Computed values

## non-crystalline SiO2 with 4.1 surface OH groups per square nanometer, reaction [C4H10O2Si]H* + HfCl4 → [C4H10O2Si]HfCl3* + HCl at a full inhibitor layer of butyltrihydroxysilane (bound by Si(nBu)(OH)3 + H* → SiC4H11O2* + H2O; 2.8 per nm²), lateral cell area 1.45 nm², under 10 Pa of gas
transition-state theory on optB88-vdW//r2SCAN+rVV10 results
remark: not checked against measurements; one patch of a glass that a learned potential made; the slab has a lower form; with estimated vibrations
Arrhenius activation energy of the reaction from the adsorbed state at 250 °C: 0.68 eV
log10 of the first-order rate constant for reaction of the adsorbed species, in s⁻¹, at 250 °C: 6.5
log10(k_−1/s⁻¹) for the reverse step at 250 °C: 11.7
Arrhenius activation energy for desorption of the gaseous product at 250 °C: 0.36 eV
log10 of the rate coefficient for desorption of the gaseous product in s⁻¹ at 250 °C: 12.1
log10 γ (γ = reaction probability per collision) at 250 °C: 0.0